Relaxed structures from a DFT study of V on Si's site at the threading edge (a-type) dislocation in SiC (P63mc)

They can include metastable forms and reference structures, such as a clean host or a free molecule. Learned potentials proposed many of the starting structures, and made any amorphous part.

The defect in the perfect supercell (C240Si239V, charge +1), relaxed in r2SCAN:
480
Lattice="15.3883 -15.992 0 15.3883 15.992 0 0 0 10.0766" pbc="T T T"
Si 13.84 -13.322 0.002
Si 12.307 -10.657 -0.001
Si 15.385 -10.649 0.001
Si 18.469 -10.649 0.001
Si 7.694 -7.997 -0.001
Si 10.771 -7.994 -0.001
Si 13.848 -7.991 -0.001
Si 16.927 -7.99 -0.001
Si 20.006 -7.991 -0.001
Si 6.159 -5.335 -0.001
Si 9.235 -5.331 -0.001
Si 12.311 -5.329 -0.001
Si 15.388 -5.328 -0.001
Si 18.466 -5.328 -0.001
Si 21.543 -5.329 -0.001
Si 24.619 -5.331 -0.001
Si 4.626 -2.675 0.001
Si 7.699 -2.668 -0.001
Si 10.774 -2.666 -0.001
Si 23.08 -2.666 -0.001
Si 26.155 -2.668 -0.001
Si 6.168 -0.003 0.001
Si 9.239 -0.001 -0.001
Si 24.616 -0.001 -0.001
Si 27.686 -0.003 0.001
Si 4.625 2.67 0.002
Si 7.7 2.667 -0.001
Si 10.775 2.665 -0.001
Si 23.079 2.665 -0.001
Si 26.154 2.667 -0.001
Si 6.159 5.334 -0.001
Si 9.235 5.331 -0.001
Si 24.619 5.331 -0.001
Si 7.695 7.998 -0.001
Si 13.849 7.993 -0.001
Si 16.927 7.993 -0.001
Si 20.005 7.993 -0.001
Si 12.307 10.657 -0.001
Si 15.387 10.656 -0.001
Si 18.467 10.656 -0.001
Si 13.84 13.317 0.001
Si 16.927 13.316 0.002
C 13.847 -13.325 1.887
C 16.927 -13.326 1.883
C 12.309 -10.661 1.888
C 15.387 -10.659 1.888
C 18.467 -10.659 1.888
C 7.694 -7.996 1.888
C 10.771 -7.996 1.888
C 13.849 -7.995 1.888
C 16.927 -7.995 1.888
C 20.005 -7.995 1.888
C 6.156 -5.332 1.888
C 9.233 -5.331 1.888
C 12.311 -5.33 1.888
C 15.388 -5.33 1.888
C 18.466 -5.33 1.888
C 21.544 -5.33 1.888
C 24.621 -5.331 1.888
C 4.618 -2.667 1.888
C 7.695 -2.666 1.888
C 10.772 -2.665 1.888
C 13.85 -2.665 1.888
C 16.927 -2.665 1.888
C 20.005 -2.665 1.888
C 23.082 -2.665 1.888
C 26.159 -2.666 1.888
C -0.001 -0.001 1.883
C 3.079 -0.001 1.883
C 6.158 0 1.888
C 9.234 0 1.888
C 12.311 0 1.887
C 15.388 0 1.887
C 18.466 0 1.887
C 21.543 0 1.887
C 24.62 0 1.888
C 27.696 0 1.888
C 4.619 2.667 1.887
C 7.696 2.666 1.888
C 10.773 2.665 1.887
C 13.85 2.665 1.887
C 16.927 2.665 1.887
C 20.004 2.665 1.887
C 23.082 2.665 1.887
C 26.159 2.666 1.888
C 6.156 5.331 1.888
C 9.234 5.331 1.887
C 12.311 5.33 1.887
C 15.388 5.33 1.887
C 18.466 5.33 1.887
C 21.543 5.33 1.887
C 24.62 5.331 1.887
C 7.694 7.996 1.888
C 10.772 7.996 1.887
C 13.849 7.995 1.887
C 16.927 7.995 1.887
C 20.005 7.995 1.888
C 12.31 10.66 1.888
C 15.388 10.66 1.888
C 18.466 10.66 1.888
C 13.848 13.324 1.888
C 16.927 13.323 1.887
Si 15.382 -14.212 2.508
Si 13.846 -11.545 2.518
Si 16.927 -11.54 2.513
Si 9.232 -8.884 2.519
Si 12.309 -8.882 2.519
Si 15.387 -8.879 2.519
Si 18.467 -8.879 2.519
Si 21.545 -8.882 2.519
Si 7.696 -6.221 2.519
Si 10.772 -6.218 2.519
Si 13.849 -6.216 2.519
Si 16.927 -6.216 2.519
Si 20.005 -6.216 2.519
Si 23.082 -6.218 2.519
Si 6.16 -3.558 2.519
Si 9.236 -3.555 2.519
Si 12.312 -3.553 2.519
Si 15.389 -3.552 2.519
Si 18.465 -3.552 2.519
Si 21.542 -3.553 2.519
Si 24.618 -3.555 2.519
Si 1.539 -0.895 2.508
Si 4.625 -0.893 2.513
Si 7.7 -0.89 2.519
Si 10.775 -0.889 2.519
Si 13.851 -0.888 2.519
Si 16.927 -0.888 2.519
Si 20.003 -0.888 2.519
Si 23.079 -0.889 2.519
Si 26.154 -0.89 2.519
Si 29.229 -0.893 2.513
Si 3.083 1.78 2.508
Si 6.161 1.778 2.518
Si 9.237 1.777 2.519
Si 12.313 1.777 2.519
Si 15.389 1.777 2.519
Si 18.465 1.777 2.519
Si 21.542 1.777 2.519
Si 24.617 1.777 2.518
Si 27.693 1.778 2.518
Si 4.62 4.447 2.518
Si 7.697 4.444 2.519
Si 10.774 4.442 2.519
Si 13.85 4.441 2.519
Si 16.927 4.441 2.519
Si 20.004 4.441 2.519
Si 23.081 4.442 2.519
Si 26.157 4.444 2.519
Si 9.234 7.108 2.519
Si 12.31 7.106 2.519
Si 15.388 7.105 2.519
Si 18.466 7.105 2.519
Si 21.544 7.106 2.519
Si 10.77 9.771 2.519
Si 13.848 9.77 2.518
Si 16.927 9.769 2.518
Si 20.006 9.77 2.519
Si 12.306 12.435 2.519
Si 15.386 12.432 2.518
Si 18.468 12.432 2.518
C 15.386 -14.214 4.405
C 13.849 -11.549 4.413
C 16.927 -11.548 4.411
C 9.233 -8.884 4.413
C 12.31 -8.884 4.413
C 15.388 -8.884 4.414
C 18.466 -8.884 4.414
C 21.544 -8.884 4.413
C 7.694 -6.219 4.413
C 10.772 -6.219 4.413
C 13.85 -6.219 4.413
C 16.927 -6.219 4.413
C 20.005 -6.219 4.413
C 23.082 -6.219 4.413
C 6.156 -3.554 4.413
C 9.233 -3.554 4.413
C 12.311 -3.554 4.413
C 15.388 -3.554 4.413
C 18.466 -3.554 4.413
C 21.543 -3.554 4.413
C 24.621 -3.554 4.413
C 1.539 -0.891 4.405
C 4.618 -0.89 4.41
C 7.695 -0.889 4.413
C 10.772 -0.889 4.413
C 13.85 -0.889 4.413
C 16.927 -0.889 4.413
C 20.005 -0.889 4.413
C 23.082 -0.889 4.413
C 26.16 -0.889 4.413
C 29.236 -0.89 4.41
C 3.08 1.778 4.405
C 6.156 1.777 4.413
C 9.234 1.777 4.413
C 12.311 1.777 4.413
C 15.388 1.777 4.413
C 18.466 1.777 4.413
C 21.543 1.777 4.413
C 24.62 1.777 4.413
C 27.698 1.777 4.413
C 4.617 4.443 4.413
C 7.695 4.443 4.413
C 10.772 4.442 4.413
C 13.85 4.442 4.413
C 16.927 4.442 4.413
C 20.005 4.442 4.413
C 23.082 4.442 4.413
C 26.159 4.443 4.413
C 9.233 7.108 4.413
C 12.31 7.107 4.413
C 15.388 7.107 4.413
C 18.466 7.107 4.413
C 21.544 7.107 4.413
C 10.771 9.773 4.413
C 13.849 9.772 4.413
C 16.927 9.772 4.413
C 20.005 9.772 4.413
C 12.31 12.438 4.413
C 15.388 12.437 4.413
C 18.466 12.437 4.413
Si 13.842 -13.322 5.032
Si 16.927 -13.327 5.005
Si 12.306 -10.658 5.036
Si 15.384 -10.657 5.034
Si 18.47 -10.657 5.034
Si 7.693 -7.997 5.037
Si 10.77 -7.995 5.037
Si 13.848 -7.993 5.037
Si 16.927 -7.993 5.037
Si 20.006 -7.993 5.037
Si 6.156 -5.333 5.037
Si 9.233 -5.331 5.037
Si 12.31 -5.33 5.037
Si 15.388 -5.329 5.037
Si 18.466 -5.329 5.037
Si 21.544 -5.33 5.037
Si 24.621 -5.331 5.037
Si 4.618 -2.671 5.034
Si 7.697 -2.667 5.037
Si 10.773 -2.665 5.037
Si 13.85 -2.665 5.037
Si 16.927 -2.664 5.037
Si 20.004 -2.665 5.037
Si 23.081 -2.665 5.037
Si 26.157 -2.667 5.037
Si 0 0 5.005
Si 3.078 0 5.005
Si 6.161 0.001 5.034
Si 9.237 0 5.037
Si 12.312 0 5.037
Si 15.389 0 5.037
Si 18.465 0 5.037
Si 21.542 0 5.037
Si 24.617 0 5.037
Si 27.693 0.001 5.034
Si 4.624 2.669 5.032
Si 7.7 2.667 5.036
Si 10.775 2.666 5.037
Si 13.851 2.665 5.037
Si 16.927 2.665 5.037
Si 20.003 2.665 5.037
Si 23.079 2.666 5.037
Si 26.155 2.667 5.036
Si 6.16 5.334 5.036
Si 9.236 5.332 5.037
Si 12.312 5.33 5.037
Si 15.389 5.329 5.037
Si 18.465 5.329 5.037
Si 21.542 5.33 5.037
Si 24.618 5.332 5.037
Si 7.696 7.997 5.037
Si 10.772 7.995 5.037
Si 13.849 7.993 5.037
Si 16.927 7.992 5.037
Si 20.005 7.993 5.037
Si 12.31 10.658 5.037
Si 15.388 10.656 5.036
Si 18.466 10.656 5.036
Si 13.848 13.321 5.034
Si 16.927 13.318 5.032
C 13.844 -13.324 6.924
C 16.927 -13.293 6.914
C 12.309 -10.659 6.925
C 15.387 -10.658 6.925
C 18.467 -10.658 6.925
C 7.694 -7.996 6.926
C 10.771 -7.995 6.926
C 13.849 -7.995 6.926
C 16.927 -7.996 6.926
C 20.005 -7.995 6.926
C 6.156 -5.332 6.926
C 9.233 -5.33 6.926
C 12.311 -5.33 6.926
C 15.388 -5.33 6.926
C 18.466 -5.33 6.926
C 21.543 -5.33 6.926
C 24.621 -5.33 6.926
C 4.619 -2.668 6.925
C 7.694 -2.665 6.926
C 10.772 -2.665 6.926
C 13.85 -2.665 6.926
C 16.927 -2.665 6.926
C 20.005 -2.665 6.926
C 23.082 -2.665 6.926
C 26.16 -2.665 6.926
C 3.107 -0.017 6.914
C 6.159 -0.001 6.925
C 9.234 -0.001 6.925
C 12.311 0 6.926
C 15.388 0 6.926
C 18.466 0 6.926
C 21.543 0 6.926
C 24.62 -0.001 6.925
C 27.695 -0.001 6.925
C 30.747 -0.017 6.914
C 4.622 2.668 6.924
C 7.697 2.666 6.925
C 10.773 2.665 6.926
C 13.85 2.665 6.926
C 16.927 2.665 6.926
C 20.004 2.665 6.926
C 23.081 2.665 6.926
C 26.157 2.666 6.925
C 6.157 5.333 6.925
C 9.234 5.331 6.926
C 12.311 5.33 6.926
C 15.388 5.33 6.926
C 18.466 5.33 6.926
C 21.543 5.33 6.926
C 24.62 5.331 6.926
C 7.695 7.997 6.926
C 10.772 7.996 6.926
C 13.849 7.995 6.926
C 16.927 7.995 6.926
C 20.005 7.995 6.926
C 12.309 10.66 6.925
C 15.387 10.659 6.925
C 18.467 10.659 6.925
C 13.847 13.324 6.925
C 16.927 13.321 6.924
Si 12.299 -12.432 7.557
Si 15.363 -12.422 7.565
Si 18.491 -12.422 7.565
Si 10.767 -9.77 7.557
Si 13.843 -9.766 7.558
Si 16.927 -9.767 7.558
Si 20.012 -9.766 7.558
Si 9.232 -7.107 7.557
Si 12.309 -7.105 7.557
Si 15.388 -7.104 7.557
Si 18.466 -7.104 7.557
Si 21.545 -7.105 7.557
Si 4.618 -4.451 7.558
Si 7.696 -4.444 7.557
Si 10.772 -4.442 7.557
Si 13.85 -4.441 7.557
Si 16.927 -4.44 7.557
Si 20.005 -4.441 7.557
Si 23.082 -4.442 7.557
Si 26.158 -4.444 7.557
Si 3.079 -1.806 7.565
Si 6.16 -1.78 7.558
Si 9.236 -1.777 7.557
Si 12.312 -1.777 7.557
Si 15.389 -1.776 7.557
Si 18.465 -1.776 7.557
Si 21.542 -1.777 7.557
Si 24.618 -1.778 7.557
Si 27.694 -1.78 7.558
V 1.539 0.888 7.557
Si 4.643 0.902 7.565
Si 7.703 0.891 7.558
Si 10.775 0.889 7.557
Si 13.851 0.888 7.557
Si 16.927 0.888 7.557
Si 20.003 0.888 7.557
Si 23.079 0.889 7.557
Si 26.151 0.891 7.558
Si 29.211 0.902 7.565
Si 6.167 3.56 7.557
Si 9.238 3.555 7.557
Si 12.313 3.554 7.557
Si 15.389 3.553 7.557
Si 18.465 3.553 7.557
Si 21.541 3.554 7.557
Si 24.616 3.555 7.557
Si 7.698 6.222 7.557
Si 10.774 6.219 7.557
Si 13.85 6.217 7.557
Si 16.927 6.216 7.557
Si 20.004 6.217 7.557
Si 23.08 6.219 7.557
Si 9.234 8.885 7.557
Si 12.31 8.882 7.557
Si 15.388 8.879 7.557
Si 18.466 8.879 7.557
Si 21.544 8.882 7.557
Si 13.847 11.541 7.558
Si 16.927 11.536 7.557
Si 15.387 14.185 7.565
C 12.308 -12.437 9.451
C 15.384 -12.433 9.453
C 18.47 -12.433 9.453
C 10.77 -9.772 9.451
C 13.847 -9.771 9.451
C 16.927 -9.772 9.452
C 20.007 -9.771 9.451
C 9.233 -7.107 9.451
C 12.31 -7.107 9.452
C 15.388 -7.107 9.452
C 18.466 -7.107 9.452
C 21.544 -7.107 9.451
C 4.617 -4.445 9.451
C 7.694 -4.443 9.452
C 10.772 -4.442 9.451
C 13.849 -4.442 9.451
C 16.927 -4.442 9.451
C 20.005 -4.442 9.451
C 23.082 -4.442 9.451
C 26.16 -4.443 9.452
C 3.08 -1.784 9.453
C 6.156 -1.778 9.452
C 9.234 -1.777 9.452
C 12.311 -1.777 9.451
C 15.388 -1.777 9.451
C 18.466 -1.777 9.451
C 21.543 -1.777 9.451
C 24.62 -1.777 9.452
C 27.698 -1.778 9.452
C 1.539 0.888 9.469
C 4.623 0.89 9.453
C 7.697 0.889 9.451
C 10.773 0.889 9.451
C 13.85 0.888 9.451
C 16.927 0.888 9.451
C 20.004 0.888 9.451
C 23.081 0.889 9.451
C 26.157 0.889 9.451
C 29.231 0.889 9.453
C 6.157 3.555 9.451
C 9.234 3.554 9.451
C 12.311 3.554 9.451
C 15.388 3.553 9.451
C 18.466 3.553 9.451
C 21.543 3.554 9.451
C 24.62 3.554 9.451
C 7.695 6.22 9.451
C 10.772 6.219 9.451
C 13.85 6.219 9.451
C 16.927 6.218 9.451
C 20.005 6.219 9.451
C 23.082 6.219 9.451
C 9.233 8.885 9.451
C 12.31 8.883 9.451
C 15.388 8.883 9.451
C 18.466 8.883 9.451
C 21.544 8.883 9.451
C 13.849 11.547 9.451
C 16.927 11.547 9.451
C 15.386 14.208 9.453
Si 16.927 -13.293 10.075
Si 13.85 -2.665 10.075
Si 16.927 -2.664 10.075
Si 20.004 -2.664 10.075
Si 3.107 -0.017 10.075
Si 12.313 0 10.075
Si 15.389 0 10.075
Si 18.465 0 10.075
Si 21.541 0 10.075
Si 30.747 -0.017 10.075
Si 13.851 2.665 10.075
Si 16.927 2.665 10.075
Si 20.003 2.665 10.075
Si 12.312 5.33 10.075
Si 15.388 5.329 10.075
Si 18.466 5.329 10.075
Si 21.543 5.33 10.075
Si 10.771 7.995 10.075

The defect in the perfect supercell (C240Si239V, charge -1, net moment 2 μB), relaxed in r2SCAN:
480
Lattice="15.3883 -15.992 0 15.3883 15.992 0 0 0 10.0766" pbc="T T T"
Si 18.473 -10.65 -0.001
Si 6.169 0 -0.001
Si 24.608 0 -0.001
Si 12.304 10.649 -0.001
Si 18.472 10.649 -0.001
C 13.848 -13.322 1.889
C 16.929 -13.322 1.889
C 12.309 -10.655 1.888
C 15.388 -10.658 1.885
C 18.468 -10.655 1.888
C 7.695 -7.996 1.887
C 10.771 -7.993 1.888
C 13.85 -7.993 1.887
C 16.927 -7.993 1.887
C 20.005 -7.993 1.888
C 6.158 -5.332 1.887
C 9.234 -5.33 1.887
C 12.311 -5.329 1.887
C 15.388 -5.329 1.887
C 18.466 -5.329 1.887
C 21.543 -5.33 1.887
C 24.619 -5.332 1.887
C 4.619 -2.667 1.885
C 7.697 -2.666 1.887
C 10.773 -2.665 1.887
C 13.85 -2.665 1.887
C 16.927 -2.665 1.887
C 20.003 -2.665 1.887
C 23.08 -2.666 1.887
C 26.157 -2.667 1.885
C 3.082 -0.001 1.889
C 6.162 -0.001 1.888
C 9.236 -0.001 1.888
C 12.312 0 1.887
C 15.388 0 1.887
C 18.465 0 1.887
C 21.54 -0.001 1.888
C 24.615 -0.001 1.888
C 27.694 -0.001 1.889
C 4.618 2.666 1.887
C 7.696 2.665 1.887
C 10.773 2.665 1.887
C 13.85 2.665 1.887
C 16.927 2.665 1.887
C 20.004 2.665 1.887
C 23.081 2.665 1.887
C 26.159 2.666 1.887
C 6.156 5.332 1.887
C 9.232 5.329 1.888
C 12.31 5.329 1.887
C 15.388 5.329 1.888
C 18.466 5.329 1.887
C 21.544 5.329 1.888
C 24.621 5.332 1.887
C 7.693 7.996 1.887
C 10.77 7.993 1.888
C 13.849 7.994 1.887
C 16.928 7.994 1.887
C 20.007 7.993 1.888
C 12.306 10.656 1.888
C 15.388 10.658 1.887
C 18.471 10.656 1.888
C 13.846 13.322 1.889
C 16.93 13.322 1.889
C 0 0 1.977
Si 15.388 -14.228 2.525
Si 13.849 -11.552 2.516
Si 16.927 -11.551 2.516
Si 9.234 -8.885 2.518
Si 12.311 -8.883 2.519
Si 15.388 -8.886 2.517
Si 18.466 -8.883 2.519
Si 21.543 -8.885 2.518
Si 7.695 -6.219 2.518
Si 10.772 -6.218 2.518
Si 13.85 -6.219 2.518
Si 16.927 -6.219 2.518
Si 20.005 -6.218 2.518
Si 23.082 -6.219 2.518
Si 6.154 -3.553 2.517
Si 9.233 -3.553 2.518
Si 12.311 -3.554 2.518
Si 15.388 -3.554 2.518
Si 18.466 -3.554 2.518
Si 21.544 -3.553 2.518
Si 24.622 -3.553 2.517
Si 1.528 -0.883 2.525
Si 4.615 -0.888 2.516
Si 7.695 -0.889 2.519
Si 10.773 -0.888 2.518
Si 13.85 -0.888 2.518
Si 16.927 -0.888 2.518
Si 20.004 -0.888 2.519
Si 23.082 -0.889 2.519
Si 26.162 -0.888 2.516
Si 29.249 -0.883 2.525
Si 3.074 1.774 2.516
Si 6.153 1.776 2.518
Si 9.232 1.776 2.518
Si 12.311 1.777 2.518
Si 15.388 1.777 2.518
Si 18.466 1.777 2.518
Si 21.544 1.776 2.518
Si 24.624 1.776 2.518
Si 27.703 1.774 2.516
Si 4.614 4.441 2.518
Si 7.693 4.441 2.518
Si 10.771 4.442 2.518
Si 13.849 4.442 2.518
Si 16.928 4.443 2.518
Si 20.006 4.442 2.518
Si 23.084 4.441 2.518
Si 26.162 4.441 2.518
Si 9.232 7.106 2.518
Si 12.31 7.108 2.518
Si 15.388 7.108 2.518
Si 18.467 7.108 2.518
Si 21.545 7.106 2.518
Si 10.771 9.772 2.519
Si 13.849 9.774 2.518
Si 16.927 9.774 2.518
Si 20.006 9.772 2.519
Si 12.312 12.438 2.516
Si 15.388 12.442 2.516
Si 18.465 12.438 2.516
C 15.388 -14.204 4.429
C 13.849 -11.542 4.41
C 16.928 -11.543 4.41
C 9.234 -8.884 4.413
C 12.31 -8.88 4.413
C 15.388 -8.88 4.412
C 18.466 -8.88 4.413
C 21.543 -8.884 4.413
C 7.697 -6.22 4.413
C 10.773 -6.217 4.413
C 13.85 -6.217 4.413
C 16.927 -6.217 4.413
C 20.004 -6.217 4.413
C 23.08 -6.22 4.413
C 6.159 -3.556 4.412
C 9.235 -3.554 4.413
C 12.312 -3.553 4.413
C 15.388 -3.552 4.413
C 18.465 -3.553 4.413
C 21.542 -3.554 4.413
C 24.618 -3.556 4.412
C 1.548 -0.895 4.429
C 4.623 -0.892 4.41
C 7.698 -0.889 4.413
C 10.774 -0.888 4.413
C 13.85 -0.888 4.413
C 16.927 -0.888 4.413
C 20.003 -0.888 4.413
C 23.078 -0.889 4.413
C 26.153 -0.892 4.41
C 29.228 -0.895 4.429
C 3.078 1.777 4.413
C 6.156 1.776 4.413
C 9.234 1.776 4.413
C 12.311 1.777 4.413
C 15.388 1.777 4.413
C 18.466 1.777 4.413
C 21.543 1.776 4.413
C 24.621 1.776 4.413
C 27.699 1.777 4.413
C 4.616 4.443 4.413
C 7.693 4.441 4.413
C 10.771 4.442 4.413
C 13.849 4.442 4.413
C 16.927 4.442 4.413
C 20.005 4.441 4.413
C 23.083 4.441 4.413
C 26.161 4.443 4.413
C 9.231 7.106 4.413
C 12.31 7.106 4.413
C 15.388 7.107 4.413
C 18.467 7.106 4.413
C 21.546 7.106 4.413
C 10.768 9.769 4.413
C 13.849 9.771 4.413
C 16.928 9.771 4.413
C 20.008 9.769 4.413
C 12.305 12.433 4.41
C 15.388 12.437 4.413
C 18.472 12.433 4.41
Si 13.851 -13.322 5.038
Si 16.925 -13.322 5.038
Si 12.312 -10.66 5.036
Si 15.388 -10.661 5.036
Si 18.464 -10.66 5.036
Si 7.696 -7.997 5.037
Si 10.773 -7.995 5.037
Si 13.85 -7.995 5.037
Si 16.927 -7.995 5.037
Si 20.004 -7.995 5.037
Si 6.157 -5.331 5.037
Si 9.234 -5.33 5.037
Si 12.311 -5.33 5.037
Si 15.388 -5.33 5.037
Si 18.466 -5.33 5.037
Si 21.543 -5.33 5.037
Si 24.62 -5.331 5.037
Si 4.617 -2.666 5.036
Si 7.695 -2.666 5.037
Si 10.772 -2.665 5.037
Si 13.85 -2.665 5.037
Si 16.927 -2.665 5.037
Si 20.004 -2.665 5.037
Si 23.082 -2.666 5.037
Si 26.16 -2.666 5.036
Si 0 0 5.049
Si 3.081 -0.005 5.038
Si 6.156 -0.002 5.036
Si 9.234 -0.001 5.037
Si 12.311 0 5.037
Si 15.388 0 5.037
Si 18.466 0 5.037
Si 21.543 -0.001 5.037
Si 24.621 -0.002 5.036
Si 27.696 -0.005 5.038
Si 4.612 2.663 5.038
Si 7.692 2.664 5.037
Si 10.771 2.665 5.037
Si 13.849 2.666 5.037
Si 16.928 2.666 5.037
Si 20.006 2.665 5.037
Si 23.085 2.664 5.037
Si 26.165 2.663 5.038
Si 6.153 5.329 5.037
Si 9.231 5.329 5.037
Si 12.31 5.331 5.037
Si 15.388 5.332 5.037
Si 18.467 5.331 5.037
Si 21.546 5.329 5.037
Si 24.624 5.329 5.037
Si 7.692 7.995 5.037
Si 10.77 7.995 5.037
Si 13.849 7.998 5.037
Si 16.928 7.998 5.037
Si 20.007 7.995 5.037
Si 12.309 10.661 5.036
Si 15.388 10.665 5.038
Si 18.468 10.661 5.036
Si 13.844 13.325 5.038
Si 16.933 13.325 5.038
C 13.845 -13.314 6.917
C 16.931 -13.313 6.917
C 12.308 -10.655 6.924
C 15.388 -10.657 6.925
C 18.468 -10.656 6.924
C 7.695 -7.996 6.926
C 10.771 -7.993 6.925
C 13.849 -7.993 6.925
C 16.927 -7.993 6.925
C 20.006 -7.993 6.925
C 6.158 -5.332 6.925
C 9.234 -5.33 6.925
C 12.311 -5.329 6.925
C 15.388 -5.329 6.925
C 18.466 -5.329 6.925
C 21.543 -5.33 6.925
C 24.619 -5.332 6.925
C 4.62 -2.668 6.925
C 7.697 -2.666 6.925
C 10.773 -2.665 6.926
C 13.85 -2.665 6.926
C 16.927 -2.665 6.926
C 20.003 -2.665 6.926
C 23.08 -2.666 6.925
C 26.157 -2.668 6.925
C 3.091 -0.003 6.917
C 6.162 -0.001 6.924
C 9.237 0 6.925
C 12.312 0 6.925
C 15.388 0 6.926
C 18.465 0 6.926
C 21.54 0 6.925
C 24.615 -0.001 6.924
C 27.686 -0.003 6.917
C 4.618 2.666 6.927
C 7.696 2.665 6.926
C 10.773 2.665 6.926
C 13.85 2.665 6.926
C 16.927 2.665 6.926
C 20.004 2.665 6.926
C 23.081 2.665 6.926
C 26.159 2.666 6.927
C 6.156 5.331 6.926
C 9.233 5.329 6.925
C 12.311 5.329 6.926
C 15.388 5.329 6.926
C 18.466 5.329 6.926
C 21.544 5.329 6.925
C 24.621 5.331 6.926
C 7.693 7.996 6.926
C 10.77 7.993 6.925
C 13.849 7.994 6.926
C 16.928 7.994 6.926
C 20.007 7.993 6.925
C 12.307 10.655 6.924
C 15.388 10.658 6.927
C 18.47 10.655 6.924
C 13.84 13.316 6.917
C 16.937 13.316 6.917
C 0 0 6.957
Si 12.311 -12.434 7.561
Si 15.388 -12.441 7.556
Si 18.466 -12.434 7.561
Si 10.772 -9.77 7.557
Si 13.85 -9.773 7.556
Si 16.927 -9.773 7.556
Si 20.005 -9.77 7.557
Si 9.233 -7.106 7.557
Si 12.311 -7.107 7.556
Si 15.388 -7.107 7.556
Si 18.466 -7.107 7.556
Si 21.544 -7.106 7.557
Si 4.617 -4.443 7.556
Si 7.694 -4.442 7.556
Si 10.772 -4.442 7.556
Si 13.85 -4.442 7.556
Si 16.927 -4.442 7.556
Si 20.005 -4.442 7.556
Si 23.083 -4.442 7.556
Si 26.16 -4.443 7.556
Si 3.076 -1.776 7.556
Si 6.155 -1.777 7.556
Si 9.233 -1.777 7.556
Si 12.311 -1.777 7.557
Si 15.388 -1.777 7.557
Si 18.466 -1.777 7.557
Si 21.543 -1.777 7.556
Si 24.622 -1.777 7.556
Si 27.701 -1.776 7.556
Si 1.563 0.902 7.562
Si 4.62 0.886 7.561
Si 7.696 0.887 7.557
Si 10.773 0.888 7.557
Si 13.85 0.888 7.557
Si 16.927 0.888 7.557
Si 20.004 0.888 7.557
Si 23.081 0.887 7.557
Si 26.157 0.886 7.561
Si 29.214 0.902 7.562
Si 6.154 3.553 7.557
Si 9.232 3.553 7.557
Si 12.31 3.553 7.557
Si 15.388 3.554 7.557
Si 18.466 3.553 7.557
Si 21.545 3.553 7.557
Si 24.623 3.553 7.558
Si 7.693 6.219 7.557
Si 10.77 6.218 7.557
Si 13.849 6.219 7.557
Si 16.928 6.219 7.557
Si 20.006 6.218 7.557
Si 23.084 6.219 7.557
Si 9.232 8.884 7.556
Si 12.309 8.882 7.557
Si 15.388 8.885 7.557
Si 18.468 8.882 7.557
Si 21.544 8.884 7.556
Si 13.846 11.547 7.561
Si 16.931 11.547 7.561
Si 15.388 14.186 7.562
C 1.671 0.965 9.403
C 29.106 0.965 9.403
C 15.388 14.062 9.404
C 12.294 -12.408 9.454
C 15.388 -12.434 9.45
C 18.483 -12.408 9.454
C 10.765 -9.761 9.451
C 13.848 -9.767 9.451
C 16.929 -9.767 9.451
C 20.012 -9.761 9.451
C 9.231 -7.104 9.451
C 12.31 -7.104 9.451
C 15.388 -7.104 9.451
C 18.467 -7.104 9.451
C 21.546 -7.104 9.451
C 4.62 -4.446 9.451
C 7.696 -4.442 9.451
C 10.773 -4.441 9.451
C 13.85 -4.441 9.451
C 16.927 -4.441 9.451
C 20.004 -4.441 9.451
C 23.081 -4.442 9.451
C 26.157 -4.446 9.451
C 3.081 -1.779 9.45
C 6.161 -1.778 9.451
C 9.236 -1.777 9.451
C 12.312 -1.777 9.451
C 15.388 -1.776 9.451
C 18.465 -1.777 9.451
C 21.541 -1.777 9.451
C 24.616 -1.778 9.451
C 27.696 -1.779 9.45
C 4.651 0.888 9.454
C 7.708 0.888 9.451
C 10.777 0.888 9.451
C 13.851 0.888 9.451
C 16.926 0.888 9.451
C 20 0.888 9.451
C 23.069 0.888 9.451
C 26.126 0.888 9.454
C 6.162 3.557 9.451
C 9.236 3.553 9.451
C 12.312 3.552 9.451
C 15.388 3.552 9.451
C 18.465 3.552 9.451
C 21.541 3.553 9.451
C 24.615 3.557 9.452
C 7.696 6.22 9.451
C 10.771 6.214 9.451
C 13.849 6.215 9.451
C 16.928 6.215 9.451
C 20.006 6.214 9.451
C 23.081 6.22 9.451
C 9.232 8.883 9.451
C 12.305 8.872 9.451
C 15.388 8.876 9.451
C 18.472 8.872 9.451
C 21.545 8.883 9.451
C 13.832 11.52 9.454
C 16.944 11.52 9.454
V 0 0 10.002
Si 13.832 -13.319 10.071
Si 16.945 -13.319 10.071
Si 15.388 -10.664 10.073
Si 12.303 -10.65 10.075
Si 7.694 -7.996 10.075
Si 10.769 -7.991 10.075
Si 13.85 -7.995 10.075
Si 16.927 -7.995 10.075
Si 20.008 -7.991 10.075
Si 6.156 -5.331 10.075
Si 9.232 -5.329 10.075
Si 12.311 -5.33 10.075
Si 15.388 -5.33 10.075
Si 18.466 -5.33 10.075
Si 21.545 -5.329 10.075
Si 24.621 -5.331 10.075
Si 4.614 -2.664 10.073
Si 7.694 -2.665 10.075
Si 10.772 -2.665 10.075
Si 13.85 -2.665 10.075
Si 16.927 -2.665 10.075
Si 20.005 -2.665 10.075
Si 23.083 -2.665 10.075
Si 26.163 -2.664 10.073
Si 3.094 0.011 10.071
Si 9.238 0 10.075
Si 12.313 0 10.075
Si 15.388 0 10.075
Si 18.464 0 10.075
Si 21.538 0 10.075
Si 27.683 0.011 10.071
Si 4.619 2.667 10.073
Si 7.696 2.665 10.075
Si 10.773 2.665 10.075
Si 13.85 2.665 10.075
Si 16.927 2.665 10.075
Si 20.004 2.665 10.075
Si 23.081 2.665 10.075
Si 26.158 2.667 10.073
Si 6.156 5.332 10.075
Si 9.232 5.329 10.075
Si 12.31 5.329 10.075
Si 15.388 5.33 10.075
Si 18.466 5.329 10.075
Si 21.544 5.329 10.075
Si 24.62 5.332 10.075
Si 7.695 7.996 10.075
Si 10.769 7.991 10.075
Si 13.849 7.993 10.075
Si 16.928 7.993 10.075
Si 20.008 7.991 10.075
Si 15.388 10.657 10.073
Si 13.852 13.307 10.071
Si 16.925 13.307 10.071
